Computed values

[GGA-PBEsol] SrCoSb (space group P63/mmc): enthalpy of formation = -0.4 eV atom⁻¹
[GGA-PBEsol] Zr2TiNi2Si3 (space group Cmc21): enthalpy of formation = -0.9 eV atom⁻¹